DFT results

* silicon-I, rhenium at an interstitial site (Re<sub>i</sub>), charge 0, spin 1/2, about D2 symmetry, nucleus: Si with 4 Si at 2.36 Å, 6.08 Å from the atom with the most spin, mean of 8 alike: HSE06 (remark: sensitive to the k-mesh) net spin on the atom (in its Voronoi cell) 0.005 electrons, net s spin on the atom (in its PAW sphere) 0.001 electrons, net p spin on the atom (in its PAW sphere) 0.001 electrons
* monoclinic hafnia [P2<sub>1</sub>/c], tin–vacancy defect pair (Sn<sub>Hf</sub>–V<sub>O</sub>), charge +1, spin 1/2, on the O site with 3 Hf at a mean 2.08 Å, about C1 symmetry, nucleus: Sn with 6 O at 2.07 to 2.33 Å, part of the defect and with the most spin: PBEsol on HSE06 geometries (remark: this charge is never the stable one) net spin on the atom (in its Voronoi cell) 0.360 electrons
* 4H-silicon carbide, copper-for-silicon substitution (Cu<sub>Si</sub>), 4H polytype, charge 0, spin 3/2, on the hexagonal site of Si, about C3v symmetry, nucleus: C with 4 Si at 1.88 to 1.90 Å, 4.77 Å from the atom with the most spin, mean of 3 alike: r2SCAN on HSE06 geometries net spin on the atom (in its Voronoi cell) 0.030 electrons
* sinoite (disilicon dinitride oxide), carbon–vacancy defect pair (C<sub>N</sub>–V<sub>N</sub>), charge +3, spin 1/2, about C1 symmetry, nucleus: Si with 1 O at 1.56 Å, 1 N at 1.64 Å and 1 C at 1.75 Å, 1.75 Å from the atom with the most spin: DD-PBE0 on HSE06 geometries net spin on the atom (in its Voronoi cell) 0.018 electrons
* quartz (silicon dioxide) [P3<sub>2</sub>21], vacancy–hydrogen defect pair (V<sub>Si</sub>–H<sub>i</sub>), charge 0, spin 1/2, about C1 symmetry, nucleus: Si with 4 O at 1.60 to 1.61 Å, 4.09 Å from the atom with the most spin: DD-PBE0 on HSE06 geometries net spin on the atom (in its Voronoi cell) 0.000 electrons
* β-silicon nitride, carbon–oxygen defect pair (C<sub>N</sub>–O<sub>i</sub>), charge 0, spin 1/2, on the N site with 3 Si at a mean 1.74 Å, about Cs symmetry, nucleus: Si with 3 N at 1.71 to 1.74 Å and 1 C at 1.85 Å, 2.4 Å from the atom with the most spin: HSE06 net spin on the atom (in its Voronoi cell) 0.003 electrons, net s spin on the atom (in its PAW sphere) -0.001 electrons, net p spin on the atom (in its PAW sphere) -0.001 electrons, net d spin on the atom (in its PAW sphere) 0.001 electrons